DFT results

Within DD-PBE0, the N-for-O substitution in amorphous In-Zn oxide with 1 In to every 5 Zn (at an O site with original Zn–O bonds of 2.08 and 2.08 Å and In–O bonds of 2.20 and 2.31 Å) (remark: a learned potential made the glass; not checked against measurements, and a related check on crystals missed; a single hole may be bound too weakly; one site in one model; includes a lasting rearrangement of the glass) is found to have a transition level below conduction band (+1/0) of 0.69 eV and a transition level above valence band (+1/0) of 2.12 eV.
O_i in amorphous InGaZnO4 generated with a cooling rate of 270 K/ps (at a site where it sits at charge 0 as a peroxide ion, one O bonded to In at 2.15 and 2.21 Å and Zn at 2.36 Å, the other O to Zn at 1.99 and 2.12 Å) was studied in DD-PBE0 (remark: a learned potential made the glass; not checked against measurements, and a related check on crystals missed; a single hole may be bound too weakly; one site in one model; a lower form of another sort isn't counted), where its transition level below conduction band (0/-1) equals 0.77 eV, its transition level below conduction band (-1/-2) equals 1.85 eV, its transition level above valence band (0/-1) equals 2.73 eV and its transition level above valence band (-1/-2) equals 1.65 eV.
F on O's site in amorphous In-Ga oxide (In:Ga = 1:5) (at an O site originally bonded to Ga at 1.84 Å, Ga at 1.84 Å, Ga at 1.92 Å) was studied in HISS (remark: a learned potential made the glass; not checked against measurements; one site in one model; one of its charges may have a lower form; it settled at another place or with other bonds; includes a lasting rearrangement of the glass), where its transition level below conduction band (+1/-1) equals -0.30 eV.